Within r2SCAN meta-GGA, an O atom (bonded to 1 In and 3 Zn at 1.97 to 2.11 Å) in amorphous In-Ga-Zn oxide (In:Ga:Zn = 5:1:6) (defect-free, quenched sample 1) (remark: such values missed their lab check; a learned potential made the glass) is found to have a C_Q (e²qQ/h) of ¹⁷O of 2.16 MHz and a ηQ of 0.48.

CH3CH(CH3)NCHCNCH(CH3)CH3(a) → CH3CH(CH3)NCHC(a) + CH3CH(CH3)N(a) at the Si-terminated CoSi2(111) surface was studied in r2SCAN+rVV10//rev-vdW-DF2 (remark: not checked against measurements), where its energy change of the surface reaction, each species adsorbed on its own equals 0.54 eV.

Within LAK on r2SCAN geometries, an In atom (bonded to 4 O; to 5 O without the defect; 3.74 Å from the defect) at an O vacancy (charge +2; the missing O was bonded to 2 In, 1 Ga and 1 Zn; nearest metals Zn at 2.0 Å, In at 2.3 Å, In at 2.4 Å, Ga at 2.5 Å and Ga at 2.7 Å) in a-InGaZnO (In:Ga:Zn = 4:2:3) (remark: such values missed their lab check, which had only other elements; a learned potential made the glass) is found to have a ¹¹⁵In nuclear quadrupole coupling constant (C_Q) of 171 MHz.

Cl on Bi's site in free-standing monolayer BiOCl was studied in HSE06 hybrid DFT (remark: one charge is never the lowest in HSE06 (negative U); such values missed their lab check), where its double donor level (2+/+) above Ev equals 1.09 eV, its double donor level (2+/+) below Ec equals 2.68 eV, its ε(+2/+1) − E_vac equals -7.09 eV, its donor level (+/0) above Ev equals 0.41 eV, its donor level (+/0) below Ec equals 3.36 eV and its ε(+1/0) − E_vac equals -7.77 eV.

Within r2SCAN ΔSCF on r2SCAN+rVV10 geometries, a C atom (bonded to 2 C and S) of intact adsorbed PhSH on clean TiN(100) (surface coverage 0.86 nm⁻²) (remark: not checked against measurements) is found to have a core-level C 1s binding-energy shift (relative to C bonded to 2 C and S in gaseous PhSH, after adding the adsorbate-free surface's work function) of -2.72 eV, an initial-state part of the C 1s shift (relative to C bonded to 2 C and S in gaseous PhSH, after adding the adsorbate-free surface's work function) of 0.51 eV and a final-state (screening) part of the C 1s shift (relative to C bonded to 2 C and S in gaseous PhSH, after adding the adsorbate-free surface's work function) of -3.23 eV.

the Al(111)/w-Al0.67Sc0.33N(0001)/Al(111) capacitor in short circuit (8 cation planes thick, ordered alloy with zigzag chains of the rarer cation, fcc Al strained to fit the film, abrupt single-domain model, with 1 N added for each outermost cation at its top interface, polarized away from the top interface) was studied in LDA on r2SCAN+rVV10 geometries (remark: not checked against measurements; an electrode reconstructed; an electrode reconstructed in the reference capacitor), where its change in the top electron barrier on going from the stoichiometric to the off-stoichiometric interface equals 0.44 eV.

The band of the symmetric Si-H stretch of SiH2 bonded to I and O (one mode per cell) at the reacting site before the step O-SiH2I* + H2O → O-SiH2(OH)* + HI (earlier: SiH2I2 binds at O-H and loses I as HI) on α-cristobalite SiO2(101) with a single-silanol density of 4.9 nm⁻² (1.6 nm² supercell) was studied in rev-vdW-DF2, where its average interatomic distance in the bonds that stretch equals 1.483 Å.

Within r2SCAN meta-GGA, the 60 Zn atoms in amorphous InZnO_x (In/Zn = 1/5) (defect-free, melt-quenched sample 1) (remark: such values missed their lab check; a learned potential made the glass) is found to have an avg. ⁶⁷Zn QCC magnitude (C_Q, all sites) of 20.2 MHz, a mean abs(C_Q) of ⁶⁷Zn (53 sites, Zn–O CN = 4) of 20.6 MHz and a mean abs(C_Q) of ⁶⁷Zn (7 sites, Zn–O CN = 5) of 17.5 MHz.

the aqueous reaction with reactants SiF3(SiH3) and H2O and products SiF3(OH) and SiH4 (in pure water, 1 M undissociated molecules, continuum solvation only) was studied in PBE0-D3(BJ)/SMD//B3LYP-D4 (remark: checked against only a few measurements), where its free-energy change ΔG from reactants to products at 25 °C equals -102.6 kJ mol⁻¹.

Within LAK on r2SCAN geometries, an H atom (neighbours In at 1.97 Å (which has 5 O), In at 2.11 Å (5 O), Zn at 2.16 Å (4 O); nearest O at 2.61 and 2.65 Å) at an O vacancy holding one H (charge +1; as H on metal; the missing O was bonded to 2 In, 1 Ga and 1 Zn; nearest metals In at 2.1 Å, Zn at 2.2 Å, In at 2.2 Å, Ga at 2.5 Å and Zn at 3.0 Å) in a-InGaZnO (In:Ga:Zn = 2:1:1) (remark: such values missed their lab check, which had only other elements; a learned potential made the glass) is found to have a ²H QCC (C_Q) of 0.024 MHz and a ηQ of 0.71.

Within r2SCAN+rVV10, NH2 on clean Cu(111) (non-dissociative adsorption, θ = 1.14 nm⁻²) is found to have a minimum N-Cu distance between adsorbate N and surface Cu of 1.96 Å and a largest N-H bond length change upon adsorption of -0.011 Å.

Within r2SCAN+rVV10, a free-standing (111) film of 8 cation layers cut from polar orthorhombic (Pca21) ZrO2 (polar axis c, bare) (remark: not checked against measurements) is found to have a relative energy of the parent bulk polymorph, referenced to bulk monoclinic P21/c of 34.8 meV per cation and a vacuum level of the positively polarized surface relative to the negatively polarized surface of -2.56 eV.

the Al adatom on fcc Al(100) (in a larger cell of 175 sites, ideal cut) was studied in RPBE (remark: not checked against measurements), where its energy of formation, E_f, measured from the bulk equals 0.47 eV.

Within r2SCAN + Boltzmann transport with a constant relaxation time, La3Nb2N6 (I4/mmm, #139) (r2SCAN-optimized geometry) (remark: this method missed its lab check on Hall coefficients for a constant mean free path; so anisotropic that a polycrystal's value can lie far from the mean; numerically unsure, as it hardly conducts in one direction) is found to have an ordinary Hall coefficient R0 at 295 K in a weak field parallel to a (negative for electron-like carriers) of -5.15 ×10⁻¹⁰ m³/C, a RH (ordinary, B → 0, B ∥ c, T = 295 K, negative if electron-like) of -11.9 ×10⁻¹⁰ m³/C and an orientationally averaged weak-field ordinary Hall coefficient at 295 K of -7.39 ×10⁻¹⁰ m³/C.

The reaction RuCpEt(CO)2 → Ru(C5H5)Et(CO)* + CO* (RuCpEt(CO)2 = dicarbonyl(cyclopentadienyl)(ethyl)ruthenium) at a full inhibitor layer of bis(dimethylamino)dimethylsilane (bound by SiMe2(NMe2)2 → SiC6H17N2* + ½ H2; 1.9 per nm²), less one molecule per cell, on bare (0001) face of ruthenium (1.57 nm² surface unit cell) was studied in r2SCAN+rVV10 (remark: not checked against measurements; an unconfirmed saddle), where its TS energy relative to separated reactants equals -2.51 eV, its activation barrier from the adsorbed state equals 0.01 eV and its shift of the transition-state energy by the inhibitor, inhibited less uninhibited surface, each at its best site equals 0.66 eV.

Within r2SCAN+rVV10, the reaction Al* + 3 F* + 3 SiCl4(g) → Al vacancy + AlCl3(g) + 3 SiFCl3(g) at a top Al atom (originally bonded to 2 O and 2 F) on F-covered amorphous Al2O3 (7.2 F atoms/nm²) (surface unit cell of 1.11 nm²) (remark: this method missed its lab check on which materials etch; one patch of a glass that a learned potential made; the surface is metastable, as it has a lower form) is found to have an overall reaction energy per atom removed of 2.36 eV.